Calculated properties

Compound & Space group & Functional & Remark & ΔE$_f$ [eV/atom] \\
\hline
Cd$_3$Zn$_5$S$_6$Te$_2$ & P3m1, No. 156 & vdW-DF2 & doubtful: it includes the strain energy of another functional's geometry & -0.68 \\